First-principles data

a learned potential gives 67.5SiO<sub>2</sub>·20.5La<sub>2</sub>O<sub>3</sub>·11.9Y<sub>2</sub>O<sub>3</sub> glass a mass per unit volume of 4.253 g/cm3, a number density of 69.54 atoms/nm³ and an average coordination number of the cations of 5.507.